Calculated properties

formula, case, method, remark, barrier to jump into a neighbouring Ti vacancy [eV]
B on Ti's site in amorphous TiSi, mean over sites, PBEsol on r2SCAN geometries, not checked against measurements; a learned potential made the glass; sites were chosen for an easy hop of the host's atom, 1.08
Ge at an Ti site in a-TiSi, unweighted average over sites, RPBE on r2SCAN geometries, not checked against measurements; a learned potential made the glass; only 2 sites gave a value; sites were chosen for an easy hop of the host's atom, 0.31
Pt at an Ti site in a-Ti₃₈B₂₅N₃₇, unweighted average over sites, DFT-r2SCAN, not checked against measurements; a learned potential made the glass; sites were chosen for an easy hop of the host's atom, 0.87
Bi at an Ti site in a-TiSi, unweighted average over sites, PBEsol on r2SCAN geometries, not checked against measurements; a learned potential made the glass; some hops end in hardly any well; only 2 sites gave a value; sites were chosen for an easy hop of the host's atom, 0.32